Calculated properties

formula  system  functional  remark  result
bare Pnma-NiSi(010) (shortest cell edge along b)  surface Ni atom (bonded to 4 Si, and to W of the adsorbate; 0.1 Å above the adsorbate-free surface's top heavy atom) beside intact adsorbed W(NtBu)2(NMe2)2, 0.44 nm⁻² coverage  PBEsol ΔSCF on r2SCAN+rVV10 geometries  its lab check passed, but had no case like this; the thin slab distorts; the surface is metastable, as it has a lower form; partly dissociated, with a bond stretched by over 18%  XPS chemical shift of Ni 2p3/2 from the substrate component -0.44 eV
pristine nickel (111) substrate  surface Ni atom (bonded to H and 9 Ni, and to C of the adsorbate; level with the adsorbate-free surface's top heavy atom; one of 2 alike) beside the adsorbed product of the step ZnEt2 → ZnEt* + Et*, 1.20 nm⁻² coverage  PBEsol ΔSCF on r2SCAN+rVV10 geometries  its lab check passed, but had no case like this; the product may have lower forms; about the mean of a spin-split line  XPS chemical shift of Ni 2p3/2 from the substrate component -0.17 eV
hydroxylated α-Al$_{2}$O$_{3}$(0001) (15.3 bridging OH/nm²)  Ni atom (in C3NiO3; bonded to 3 C, and to O of the surface) of the adsorbed product of the step Ni(CO)4 → Ni(CO)3* + CO, 0.73 nm⁻² coverage  r2SCAN ΔSCF on r2SCAN+rVV10 geometries  not checked against measurements; the product may have lower forms; less sure for a transition metal in a compound  Ni 2p3/2 XPS peak shift in binding energy, referenced to Ni with 4 bonded C neighbours in Ni(CO)$_{4}$ vapour -2.55 eV; initial-state part of BE(Ni 2p3/2) − BE(2p3/2 of Ni bonded to 4 C in Ni(CO)$_{4}$ gas) -1.81 eV; core-hole screening part of the Ni 2p3/2 CLS relative to Ni coordinated to 4 C in an isolated Ni(CO)$_{4}$ molecule -0.74 eV